Calculated properties

We ran r2SCAN on substitutional aluminum (Al_Zn) near the interface in an amorphous Al2O3-on-InGaZn4O7 stack, both layers amorphous (6.9 Å into the amorphous InGaZn4O7 from interface 2, at a site bonded to 4 O, Fermi level at the VBM of amorphous InGaZn4O7, against fcc Al and hcp Zn) (remark: one site in one model; not checked against measurements) and found that its E_f (q = +1) is -5.20 eV. We ran ωB97M-V//r2SCAN+rVV10 on the ligand transfer F* + TiCl4 → Cl* + TiFCl3, which hands Cl to a top Ga atom (originally bonded to 6 F) on hexacoordinate site on the (01-12) face of GaF3 (2.01 nm² surface cell) (remark: r2SCAN+rVV10 missed its lab check on barriers; a higher saddle may lie on the way; the saddle covers only part of the step; the saddle may be that of another motion) and found that its activation energy from the adsorbed state is 0.81 eV, its transition-state energy relative to the separated reactants is -0.76 eV and its reverse activation energy from the adsorbed products is 0.15 eV. When the reaction SiH2Cl2* → SiH2Cl* + Cl* on Si-terminated MnP-type RhSi(011) (axes b < a < c) precovered with 4.4 CH2CHCH2 per nm² (surface cell area 1.58 nm²) is calculated with r2SCAN+rVV10//rev-vdW-DF2 (remark: not checked against measurements; the layer rearranges into a higher form than its reference, and a lower one may exist), the reaction energy at infinite separation of the adsorbed species is -0.19 eV. We ran RPBE on r2SCAN geometries on Mn_{i} diffusion in Ta4N3 (space group I4/mmm, #139) (ordered-vacancy NaCl-type structure) (remark: not checked against measurements; a lower path may be missing) and found that its migration barrier in all three dimensions is 2.22 eV and its formation energy of the highest transition state for Mn migration, referenced to bulk Mn is 6.82 eV. When polar Pca2₁ ZrO2 with cation-site La and anion-site Cl fractions of 6.25% and 3.12% respectively (zero stress, one Zr30La2O62Cl2 SQS supercell, coherent switching path through the t-phase) is calculated with HSE06 on r2SCAN+rVV10 geometries (remark: not checked against measurements), the barrier height for polarization switching is 67.3 meV per formula unit. When an interstitial Ti defect in the near-interface region of model 2 of the SiO2/Si(001) stack (1.0 Å into the Si from interface 1, bonded to 3 O + 1 Si at charge +2, bonded to 3 O + 1 Si at charge -1) is calculated with HSE06 (remark: one site in one model), the +1/-1 CTL with respect to the VBM of Si is 0.84 eV, the E_C − E_t (+1/-1, Si) is 0.29 eV, the thermodynamic transition level ε(+1/-1) relative to the valence band maximum of amorphous SiO2 is 4.60 eV and the (+1/-1) charge transition level below the CBM of amorphous SiO2 is 2.87 eV. When inward diffusion of H at hexagonal MoSi2(10-11) terminated by Si (1.4 hydrogen atoms nm⁻², surface to subsurface (depth ≤ 2.15 Å), most stable site in each region, no quantum tunneling) is calculated with BEEF-vdW + harmonic transition-state theory on rescaled rev-vdW-DF2 geometries and vibrations (remark: not checked against measurements), the rate constant at 200 °C expressed as log₁₀(k/s⁻¹) is 1.6, the rate constant at 300 °C expressed as log₁₀(k/s⁻¹) is 3.7 and the rate constant at 400 °C expressed as log₁₀(k/s⁻¹) is 5.2. When WOCl4 adsorbate on tetragonal WSi2(112) (Si termination) precovered with N(CH3)2 at 3.2 nm⁻² (surface cell area 1.24 nm²) is calculated with RPBE//rev-vdW-DF2 (remark: the same calculation in rev-vdW-DF2 missed its lab check on clean surfaces), the E_ads (negative if bound) is 0.28 eV. We ran PBEsol on HSE06 geometries on a zinc–indium defect pair (Zn_{Ga}–In_{Ga}) in β-gallium oxide (space group C2/m, #12) (charge 0, spin 1/2, on the Ga site with 4 O at a mean 1.84 Å and the Ga site with 6 O at a mean 2.00 Å, about Cs symmetry, nucleus: In with 6 O at 2.07 to 2.20 Å, part of the defect, 3.7 Å from the atom with the most spin) (remark: the isotropic part lacks core polarization) and found that its A_iso(¹¹⁵In) is -15.9 MHz and its anisotropic ¹¹⁵In hyperfine interaction constant b (A∥ = a + 2b) is -0.72 MHz. When polar Pca2₁ Hf0.75Zr0.25O2 containing Sc on 12.5% of cation sites together with compensating O-site vacancies on 3.12% of O sites (fully relaxed, one Hf21Zr7Sc4O62 special quasirandom structure (SQS), single-domain, x_1 along the long axis and x_3 along P, with P referenced to fluorite) is calculated with r2SCAN+rVV10 (remark: not checked against measurements), the stiffness matrix element C44 is 71 GPa, the stiffness matrix element C55 is 62 GPa and the stiffness matrix element C66 is 95 GPa. When an indium–copper defect pair (In_{Zn}–Cu_{Zn}) in zinc oxide (charge +1, spin 1/2, about C1 symmetry, nucleus: Cu with 4 O at 1.91 to 2.14 Å, part of the defect and with the most spin) is calculated with HSE06 (remark: transition-metal guests' couplings missed their lab check; much of the isotropic part may be the PAW potential's error; the orbital term is left out, and may be large), the isotropic ⁶³Cu HFCC is -216 MHz. We ran r2SCAN+rVV10 on Ta(NMe2)5 adsorbed on bare TiN(111), ending in Ti (coverage 0.68 per nm², reacted: split into TaC8H22N4 (on Ti), 2 × H (on Ti) and C2H6N (on Ti), 1 Ta-N and 2 C-H bonds opened and 1 Ta-H bond formed) (remark: this method missed its lab check; the slab's magnetism is unchecked; the slab's magnetism is probably much exaggerated; other products may be lower) and found that its reactive adsorption energy from the gas (negative if exothermic) is -7.49 eV.